DFT results

PBE gives La₂ScLuO₆ in Pm a mean bond length between the Sc site and its 7 nearest neighbours of 2.415 Å.